First-principles data

1. germanium diphosphide (space group Pa-3, no. 205), under an applied pressure of 16 GPa: vdW-DF3-opt2 lowest optical phonon at the zone centre (negative if imaginary) 90.85 cm⁻¹
2. PdNi2Ge4 (space group R-3m, no. 166), (0001) plane strained biaxially by +1.5%: r²SCAN lowest optical phonon at the zone centre (negative if imaginary) 70.27 cm⁻¹
3. bismuth sulfobromide (space group P63mc, no. 186): rev-vdW-DF2 lowest optical phonon at the zone centre (negative if imaginary) 17.93 cm⁻¹
4. ScInN2 (space group P4mm, no. 99): PET-OMat-S (machine-learned potential) lowest optical phonon at the zone centre (negative if imaginary) 81.99 cm⁻¹
5. LaY2Cu (space group P4mm, no. 99): r²SCAN lowest optical phonon at the zone centre (negative if imaginary) 66.07 cm⁻¹
6. Ta2GaC MAX phase (space group P63/mmc, no. 194), +2.4% strain applied along the [1-100] axis: HSEsol lowest optical phonon at the zone centre (negative if imaginary) 65.86 cm⁻¹
7. HgZn3Se4 (space group P-43m): Stillinger-Weber (force field) lowest optical phonon at the zone centre (negative if imaginary) 81.51 cm⁻¹
8. Al6N3PAs2 (space group P31m, no. 157): GGA-PBEsol lowest optical phonon at the zone centre (negative if imaginary) 120.5 cm⁻¹
9. BaRuP (space group P4/nmm): MACE-MPA-0 (machine-learned potential) lowest optical phonon at the zone centre (negative if imaginary) 56.36 cm⁻¹
10. HfNiZn2 (space group F-43m, no. 216): r²SCAN lowest optical phonon at the zone centre (negative if imaginary) 140.7 cm⁻¹
11. LuScB2O6 (space group R-3, no. 148), +1% axial strain along [0001] at fixed cross-section: HSE lowest optical phonon at the zone centre (negative if imaginary) 135.6 cm⁻¹
12. Cu2Si (space group Immm, no. 71): GGA-PBEsol lowest optical phonon at the zone centre (negative if imaginary) 148.2 cm⁻¹, electron-phonon coupling constant λ 0.416, electrons' mean free path at 300 K 11.43 nm